DFT results

* ZrPt₂ (Pnma, #62): r²SCAN average volume per atom 17.1 Å³/atom